According to r2SCAN-L, a nanosheet of Pd3NiSe8 (palladium nickel selenide) (C2/m) (layer count 2) has an electron work function of 5.0 eV.

At the HISS level, intermetallic Fe8Zn (110) (I4/mmm) (slab thickness = 11.9 Å) shows an electron work function of 4.2 eV.

At the HSE level, intermetallic Hf2Ru (101) (P4/mmm) (slab thickness = 12.3 Å) shows an electron work function of 3.8 eV.

At the WC level, Heusler ScCu2Ga (110) (Fm-3m) (slab thickness = 10.8 Å) shows an electron work function of 3.6 eV.

At the GGA-PBEsol level, CrB-type manganese monoboride (100) (slab thickness = 7.3 Å) shows an electron work function of 4.6 eV.

At the r2SCAN+SOC level, intermetallic MgPtAgGa (110) (F-43m) (slab thickness = 8.9 Å) shows an electron work function of 4.4 eV.

At the HSE level, a thin film exposing the (110) face of intermetallic MgTiZn2 (ca. 9 Å thick, outermost magnesium exchanged for aluminum) shows an electron work function of 4.5 eV.

At the GGA-PBEsol level, the (110) surface of Mn2FePdNi2 (P4mm) (3.9 Å film) shows an electron work function of 4.6 eV.

At the HSE level, the (110) surface of VNi5 (C2/m) (9.4 Å film) shows an electron work function of 4.7 eV.

At the PBEsol+SOC level, a (100) film of NbPt (about 9 Å thick, with V for the outermost Nb) shows an electron work function of 4.7 eV.

At the HSE level, the (110) surface of ScZr3Cu4 (P4/mmm) (11.3 Å film) shows an electron work function of 3.6 eV.

At the HSEsol level, intermetallic RhNi (100) (I41/amd) (slab thickness = 7.2 Å) (remark: doubtful: the cells may be in different spin or electronic states, so their differences needn't come from the stated change) shows an electron work function of 5.2 eV.

At the HSE level, the (101) surface plane of Hf4MoGe3 (hafnium molybdenum germanide) (I4/mcm) (slab thickness = 9.3 Å) shows an electron work function of 3.8 eV.

According to WC, intermetallic MgSc2Co (110) (P4/mmm) (slab thickness = 6.6 Å) has an electron work function of 3.0 eV.

At the GGA-PBEsol level, a thin film exposing the (10-11) face of intermetallic Au3SnBi3 (ca. 14 Å thick, in the ordered crystal's own setting) shows an electron work function of 4.1 eV.

At the GGA-PBEsol level, the (110) surface of AgCu6 (Immm) (6.3 Å film) shows an electron work function of 4.9 eV.

According to GGA-PBEsol, the (010) surface plane of VNbO4 (vanadium niobium oxide) (Pbcn) (slab thickness = 17.2 Å) has an electron work function of 4.4 eV.

According to HSE06+D3(BJ), a sheet of Zr3TaSe8 (R-3m) (1 layer) has an electron work function of 5.0 eV.

According to HISS, In4GeS3 (100) (I4/mmm) (slab thickness = 13.9 Å) has an electron work function of 4.2 eV.

At the r²SCAN level, Sc3As2S (010) (Immm) (slab thickness = 10.7 Å) shows an electron work function of 3.5 eV.

According to r2SCAN+SOC, the (001) surface plane of Hf2CoN2 (hafnium cobalt nitride) (I4/mmm) (slab thickness = 5.8 Å) (remark: doubtful) has an electron work function of 3.3 eV.

At the r²SCAN level, intermetallic Ta5Fe (110) (P4/mmm) (slab thickness = 9.0 Å) shows an electron work function of 4.7 eV.

According to HSE, intermetallic AgAl (100) (P4/mmm) (slab thickness = 10.0 Å) has an electron work function of 4.2 eV.

At the r2SCAN+D3(BJ) level, a nanosheet of CdSnSeTe (R3m) (layer count 4) (remark: doubtful) shows an electron work function of 4.5 eV.